{"compound": "amorphous MoO3 with 4.1 OH per nm² (a model of molybdenum's native oxide) versus amorphous SiO2 with 4.1 OH per nm²", "system": "initial uptake of HfCl4 after the inhibitor (dimethylamino)trimethylsilane (100 Pa; a full layer wherever it stays), precursor at 10 Pa", "method": "transition-state theory on r2SCAN+rVV10 (no better than guessing on published processes)", "remark": "this method missed its lab check on sticking probabilities; first steps on ideal surfaces, not a film's selectivity; one patch of a glass that a learned potential made; the slab has a lower form; this approach missed its lab check on selectivity; uptake on SiO2 may be too high; uptake on oxidised Mo is rough", "log10 of the uptake rate on oxidised Mo over that on SiO2 (150 °C)": 9.5}